DFT results

compound	space group	functional	remark	electron effective mass [m_e]
CaTl2O2	R-3m	OFR2	doubtful	0.89